First-principles data

DFT-PBEsol predicts that Al<sub>3</sub>CoNi<sub>2</sub>Ru<sub>2</sub> [R3m] (+3% [1-100] uniaxial strain, lateral dimensions fixed) has a mean NN distance of 2.496 Å, a minimum distance from Ru to its nearest neighbors of 2.467 Å and a largest Ru–ligand distance in the first coordination shell of 2.950 Å.
DFT (r2SCAN) gives Ca<sub>3</sub>O<sub>5</sub>Si [I4/mcm] a cell length a of 6.475 Å, a c-axis length of 10.50 Å, a D<sub>calc</sub> of 3.444 g/cm³ and a mean NN distance of 1.969 Å. In experiments on Ca3O5Si (phase not stated), the density is 3.15 g/cm³.